Task: estimate the HSE result for N on B's site in BN in F-43m (charge -1, spin 1/2, about Cs symmetry, nucleus: N with 4 B at 1.54 to 1.57 Å, 2.38 Å from the atom with the most spin, mean of 2 alike).
Answer: principal component of A(¹⁴N) with the smallest absolute value 7.15 MHz, nitrogen-14 hyperfine interaction tensor eigenvalue with the middle absolute value 7.17 MHz, ¹⁴N HFC tensor principal value of greatest magnitude 10.5 MHz and core polarisation term of the ¹⁴N isotropic HFCC -0.81 MHz

Q: What does HSE give for the C_N-O_N complex in aluminum nitride (charge +1, spin 1/2, about C1 symmetry, nucleus: N with 4 Al at 1.86 to 1.94 Å, 3.08 Å from the atom with the most spin)?
A: The principal component of A(¹⁴N) with the smallest absolute value is 3.41 MHz, the nitrogen-14 hyperfine interaction tensor eigenvalue with the middle absolute value is 3.45 MHz, the ¹⁴N HFC tensor principal value of greatest magnitude is 12.2 MHz and the core polarisation term of the ¹⁴N isotropic HFCC is -2.75 MHz.